compound & system & functional & remark & result \\
\hline
substitutional Sb on the Bi site in freestanding BiOCl monolayer & - & r2SCAN+rVV10 with spin–orbit coupling & one charge is never the lowest in HSE06 (negative U); such values missed their lab check & (+/2+) CTL above the VBM 0.90 eV; (+/2+) CTL below the CBM 1.95 eV; defect level ε(+2/+1) with respect to the vacuum level -6.84 eV; (0/+) CTL above the VBM 0.40 eV; (0/+) CTL below the CBM 2.45 eV; defect level ε(+1/0) with respect to the vacuum level -7.34 eV \\
NF$_3$ adsorbed on the clean InP(110) surface & coverage 0.68 per nm², reacted: split into N (on In and P), 2 × F (on P) and F (on In), 3 F-N bonds opened & ωB97M-V//r2SCAN+rVV10 & the same calculation in r2SCAN+rVV10 missed its lab check; other products may be lower & ΔE$_{ads}$, reactive, from the gas phase (exothermic < 0) -8.67 eV \\
reaction Cu(C2H5)* → Cu* + C2H5* on Al/Cu-terminated θ-CuAl2(101) & - & rev-vdW-DF2 & - & stretched Cu-C bond length in the TS geometry (bond breaking) 2.78 Å; transition-state imaginary-mode wavenumber with immobile slab atoms, sign dropped 37 1/cm; Bader charge on the adsorbate in the transition state (net) -1.54 e; ZPE correction to the forward barrier -0.01 eV \\
non-crystalline Ga-Zn oxide of metal composition Ga:Zn = 1:2 & Zn atom (neighbours O at 1.93, 1.95, 1.97 and 2.06 Å; nearest metal Zn at 2.98 Å; 2.24 Å from the defect) at an O vacancy (charge +2; the missing O was bonded to 1 Ga and 3 Zn; nearest metals Ga at 1.8 Å, Zn at 2.2 Å, Zn at 2.3 Å, Zn at 2.3 Å and Zn at 3.1 Å) & LAK on r2SCAN geometries & such values missed their lab check; a learned potential made the glass; the sign means little, as η is near 1 & ⁶⁷Zn quadrupole coupling C_Q (eQV_zz/h) 8.3 MHz; asymmetry parameter of the nuclear quadrupole interaction 0.94 \\
Na+In co-substituted ZnO in the zinc blende structure (cation site fractions: Na 25%, In 25%) & zero external stress, random alloy modelled by one Zn$_{24}$Na$_{12}$In$_{12}$O$_{48}$ SQS & DFT-PBEsol & not checked against measurements & unit-cell dimension a 4.769 Å \\
Ru(acac)3 adsorbed on B-precovered Ru(0001) (23.9 B/nm²) & 1.59 nm² cell, acac: acetylacetonate & RPBE//rev-vdW-DF2 & the same calculation in rev-vdW-DF2 missed its lab check on clean surfaces; the search may have missed a lower arrangement of the layer & adsorption energy E$_{ads}$ (negative = bound) 0.66 eV; adsorption energy difference from the bare surface (positive if weaker) -0.39 eV \\
non-crystalline Ga-Zn oxide of metal composition Ga:Zn = 2:1 & O atom (bonded to 2 Ga and 1 Zn; 2.87 Å from the defect) at an O vacancy holding one H (charge -1; as H on metal; the missing O was bonded to 3 Ga; nearest metals Ga at 1.5 Å, Ga at 2.0 Å, Zn at 2.7 Å, Ga at 2.8 Å and Zn at 3.4 Å) & DFT-r2SCAN & such values missed their lab check; a learned potential made the glass; metals trap two of the electrons & oxygen-17 quadrupolar coupling C_Q 5.19 MHz; asymmetry parameter of the nuclear quadrupole interaction 0.05 \\
reaction Sc(MeCp)3(g) + SiH3Cl(g) → ScSi(s) + 3 cyclo[C(CH2)CHCHCHCH](g) + 5/2 H2(g) + HCl(g) & - & optB88-vdW//rev-vdW-DF2 & this method missed its lab check, putting depositions too far uphill & electronic energy of reaction 6.27 eV; free energy of reaction, ΔG$_r$, at 200 °C and a partial pressure of 1 bar for each gas 2.80 eV; free energy of reaction, ΔG$_r$, at 300 °C and a partial pressure of 1 bar for each gas 2.19 eV; free energy of reaction, ΔG$_r$, at 400 °C and a partial pressure of 1 bar for each gas 1.58 eV \\